Computed values

2H-SiC, +1% uniaxial strain along [11-20]; r2SCAN meta-GGA; lowest optical-branch frequency at the BZ center (negative for an imaginary mode): 270.6 1/cm; Tr(κ_L)/3 at 300 K: 438.5 W/mK; in-plane (⊥ c) lattice thermal conductivity at 300 K: 461.1 W/mK; c-axis lattice thermal conductivity at 300 K: 393.2 W/mK; mean phonon thermal conductivity κ_ph at 300 K, excluding phonon-isotope scattering: 492.0 W/mK [observed: SiC (6H, P63mc): thermal conductivity 490 W/(m K) (single crystal, in the basal plane, 300 K, n-type, N impurity 1e17 per cm3, longitudinal heat flow); unstrained SiC (4H, P63mc): thermal conductivity 345 W/(m K) (single crystal, along c, 300 K, semi-insulating); unstrained SiC (phase not stated): thermal conductivity 4.9 W/(cm K) (substrate)]